Calculated properties

At the PBEsol+D3(BJ) level, Ag2AlGaS4 [I-4] shows an orientationally averaged effective hole mass (harmonic average) of 0.530 m0, a Hill shear modulus of 18.59 GPa, a VRH Young's modulus of 51.76 GPa, a maximum zone-centre vibrational frequency of the computational cell of 444.1 1/cm, a formation energy referenced to the I-42d phases of AgGaS$_{2}$ and AgAlS$_{2}$ of 1.240 meV per atom and a polycrystalline Poisson's ratio ν (Hill average) of 0.392.
According to optB88-vdW, Tl$_{2}$LiIrCl$_{6}$ [I4/m, no. 87] has an orientationally averaged effective hole mass (harmonic average) of 1.523 m0.
At the PBEsol level, MnZn$_{3}$Te$_{4}$ [P-42m, no. 111] shows an orientationally averaged effective hole mass (harmonic average) of 0.362 m0, a Hill shear modulus of 19.55 GPa, a VRH Young's modulus of 51.68 GPa, an elastic constant C$_{11}$ of 65.76 GPa, an elastic constant C$_{12}$ of 39.87 GPa and an elastic constant C$_{13}$ of 39.48 GPa.
According to r2SCAN+D3(BJ)-ATM, La2SnSe4 [C2/m] has an orientationally averaged effective hole mass (harmonic average) of 0.825 m0.
At the TASK level, K$_{2}$Se$_{2}$P$_{2}$TeS [P1, no. 1] shows an orientationally averaged effective hole mass (harmonic average) of 1.303 m0.
According to r2SCAN, BePb$_{4}$SSe$_{4}$ [R3m, no. 160] has an orientationally averaged effective hole mass (harmonic average) of 0.623 m0.
At the MGGAC level, CdHgMg$_{4}$S$_{6}$ [P3m1, no. 156] shows an orientationally averaged effective hole mass (harmonic average) of 0.592 m0.
At the GLLB-SC level, Sr$_{2}$Ge (distrontium germanide) [Fm-3m, no. 225] shows an orientationally averaged effective hole mass (harmonic average) of 0.694 m0.
According to WC, ordered Mg$_{0.5}$Hg$_{0.5}$S [R-3m, no. 166] has an orientationally averaged effective hole mass (harmonic average) of 0.990 m0, an elastic constant C$_{11}$ of 59.52 GPa, an elastic constant C$_{12}$ of 29.81 GPa, an elastic constant C$_{13}$ of 34.36 GPa and an elastic constant C$_{33}$ of 199.2 GPa.
At the PBEsol level, NaLiSe [P4/nmm, no. 129] (remark: doubtful) shows an orientationally averaged effective hole mass (harmonic average) of 0.566 m0.
At the r2SCAN+D3(BJ)-ATM level, Ca$_{6}$ZrSe$_{8}$ [Fm-3m, no. 225] shows an orientationally averaged effective hole mass (harmonic average) of 0.533 m0.
According to LDA, In6P5As [Pmm2] has an orientationally averaged effective hole mass (harmonic average) of 0.075 m0.
At the WC level, Hf$_{2}$N$_{2}$Te [Immm, no. 71] shows an orientationally averaged effective hole mass (harmonic average) of 0.648 m0.
At the AM05 level, Ba2SrPbTe2S2 [P2/m] (remark: doubtful) shows an orientationally averaged effective hole mass (harmonic average) of 0.540 m0.
At the vdW-DF3-opt2 level, K$_{2}$CdSiO$_{4}$ [I-4, no. 82] shows an orientationally averaged effective hole mass (harmonic average) of 4.131 m0.
At the MS-PBEl level, GaB$_{2}$P$_{3}$ [Imm2, no. 44] shows an orientationally averaged effective hole mass (harmonic average) of 0.297 m0.
According to LDA, CsIn$_{2}$NbTe$_{4}$ [I-42m, no. 121] has an orientationally averaged effective hole mass (harmonic average) of 0.435 m0.
According to PBEsol, ordered In$_{0.8}$Al$_{0.2}$P [Imm2, no. 44] has an orientationally averaged effective hole mass (harmonic average) of 0.186 m0, a Hill shear modulus of 34.57 GPa, a VRH Young's modulus of 89.13 GPa, a polycrystalline Poisson's ratio ν (Hill average) of 0.289 and an estimated Vickers hardness (empirical correlation) of 5.220 GPa.
According to PBEsol, BeZnS$_{2}$ [Pmn2$_{1}$, no. 31] (remark: doubtful) has an orientationally averaged effective hole mass (harmonic average) of 0.710 m0.
At the rev-vdW-DF2 level, Cd$_{4}$ZnS$_{4}$Se [R3m, no. 160] shows an orientationally averaged effective hole mass (harmonic average) of 0.250 m0.
At the r2SCAN level, Rb$_{2}$HgSe [Fm-3m, no. 225] shows an orientationally averaged effective hole mass (harmonic average) of 0.821 m0.
According to r2SCAN+rVV10, ZrRuFeGe [F-43m] has an orientationally averaged effective hole mass (harmonic average) of 0.211 m0.
At the PBEsol level, Ca$_{2}$SeF$_{2}$ [I4/mmm, no. 139] shows an orientationally averaged effective hole mass (harmonic average) of 0.682 m0, a Hill shear modulus of 28.64 GPa, a VRH Young's modulus of 74.91 GPa, an elastic constant C$_{11}$ of 140.8 GPa and an elastic constant C$_{12}$ of 24.79 GPa.
According to LAK, AlGeO$_{3}$ [P-31m, no. 162] has an orientationally averaged effective hole mass (harmonic average) of 0.723 m0.